crystal; system; functional; shortest bond length Ni-Al [Å]; longest bond length Ni-Al [Å]; shortest bond length Ni-Ni [Å]; longest bond length Ni-Ni [Å]; bond length Ni-Ti (to the adsorbate) [Å]
clean NiAl(110); "surface Ni atom (bonded to 6 Al and 4 Ni, and to Ti of the adsorbate; 0.2 Å below the adsorbate-free surface's top heavy atom) beside intact adsorbed TiCl4, coverage 1.08 per nm²"; r2SCAN+rVV10; 2.42; 2.52; 2.76; 2.90; 2.24